| formula | symmetry | functional | result |
|---|---|---|---|
| hexagonal La2Pd6As3 | P-62m | r²SCAN | number of 4s electrons per arsenic atom in filled states 1.5; band center ε_4s − EF of occupied As states -11.99 eV; number of 4p electrons per arsenic atom in filled states 3.6; band center ε_4p − EF of occupied As states -4.16 eV |
| hexagonal PmHTe | P-6m2 | r²SCAN | electric field gradient Vzz at H -0.36 ×10²¹ V/m²; H quadrupolar asymmetry parameter ηQ 0.00; absolute value of the nuclear quadrupole coupling constant of hydrogen 0.025 MHz; highest-frequency H NQR line 0.019 MHz; electric field gradient Vzz at Te 7.73 ×10²¹ V/m²; Te quadrupolar asymmetry parameter ηQ 0.00 |
| Ba2CaRhO6 | Fm-3m | r²SCAN | minimum rhodium–oxygen bond distance d_min 1.92 angstrom; minimum calcium–oxygen bond distance d_min 2.25 angstrom; minimum barium–oxygen bond distance d_min 2.96 angstrom |
| Y8NiSe3S4 | R-3m | r²SCAN | average Bader volume of Y 15.8 Å3; average Bader volume of Ni 29.3 Å3; average Bader volume of Se 30.8 Å3; average Bader volume of S 28.1 Å3 |
| tetragonal Ti8Ru3Pd | P4/mmm | r²SCAN | compression modulus 169 GPa |
| tetragonal SrAgGa2Al | I-4m2 | r²SCAN | formation energy -0.41 eV/atom |
| Y6AuTe3Se2 | C2/m | r2SCAN+rVV10 | 46 component of the elastic stiffness tensor in Voigt notation 19.8 GPa |
| VP2S6 | P1 | r2SCAN+rVV10 | conduction-band effective mass at 15° from [1−11] 1.5 m_0; conduction-band effective mass at 17° to the b direction 1.9 m_0; conduction-band effective mass 25° off the bc-plane normal 3.4 m_0 |
| Cs6Au2I3Br | C2/m | r2SCAN+rVV10 | formation energy -1.28 eV/atom |
| orthorhombic B2Cl4 | Pbca | r2SCAN+rVV10 | electric field gradient Vzz at B 3.36 ×10²¹ V/m²; B quadrupolar asymmetry parameter ηQ 0.71; absolute value of the nuclear quadrupole coupling constant of boron 3.30 MHz; highest-frequency B NQR line 1.78 MHz |
| monoclinic Dy4BIBr4 | C2/m | r2SCAN+rVV10 | hyperbolic spectral bandwidth Δ(ħω) 0.61 eV; interband ε2 averaged over 800–2500 nm 2.1 |
| monoclinic Rb4AuHCl2 | P2/m | r2SCAN+rVV10 | mean Bader charge on rubidium atoms 0.82 e; mean Bader charge on gold atoms -0.78 e; mean Bader charge on hydrogen atoms -0.78 e; mean Bader charge on chlorine atoms -0.85 e |
| Ca3Pt2P4 | C2/m | r²SCAN | real part ε1 of the complex permittivity for 633 nm light 8.0; Im(ε) at 633 nm 8.5 |
| MnScF7 | P21 | r2SCAN+U | largest local spin moment inside an integration sphere 2.41 μB; energy change from the most favourable altermagnetic order to the most favourable competing order -0.2 meV per magnetic atom |
| monoclinic LuInBr6 | C2 | r2SCAN+rVV10 | energy above the ground-state hull 11 meV atom⁻¹; cohesive energy 3.54 eV/atom; D_calc 5.02 g/cm3 |
| tetragonal Y6Sc2Ag | P4_2/mnm | r²SCAN | mean Bader charge on yttrium atoms 0.72 e; mean Bader charge on scandium atoms -1.04 e; mean Bader charge on silver atoms -2.27 e |